Calculated properties

PBEsol ΔSCF on r2SCAN geometries predicts that the B_N–B_N complex in hexagonal BN (at the measured lattice, charge -2, atom: B with 4 B at 1.58 to 1.90 Å, part of the defect) (remark: such values missed their lab check, which had only other elements) has a B 1s core-level shift (CLS) referenced to the ideal bulk crystal of -6.44 eV. r2SCAN ΔSCF on r2SCAN+rVV10 geometries predicts that a B atom (bonded to 4 H and B; 1.5 Å above the adsorbate-free surface's top heavy atom) of intact adsorbed B2H6 on clean monoclinic HfO2(001) slab (surface concentration Γ = 0.95 nm⁻²) (remark: not checked against measurements; the surface is metastable, as it has a lower form; at best metastable, as a reacted form is lower; a bond of the surface opens) has a B 1s core-level shift (CLS) from the line of B with bonds to 4 H and to B in gas-phase B2H6 of -0.01 eV, an initial-state B 1s binding energy shift with respect to B bound to 4 H and another B in gaseous B2H6 of 1.75 eV and a B 1s final-state shift vs. B with 4 H and one B as nearest neighbors in B2H6 vapor of -1.76 eV. HSE06 ΔSCF on r2SCAN+rVV10 geometries gives a B atom (bonded to 3 Cl, and to F of the surface) of intact adsorbed BCl3 on AlN (0001) face with adsorbed fluorine (F/top-layer Al atomic ratio = 0.75) (surface concentration Γ = 1.00 nm⁻²) (remark: not checked against measurements; the slab has an unscreened polarization field; a bond of the surface opens) a B 1s core-level shift with respect to B bound to 3 Cl atoms in gaseous BCl3 of 0.48 eV.